We ran LDA on hexagonal ScIrSi (space group P-62m, #189) and found that its calculated band gap is 0.00 eV.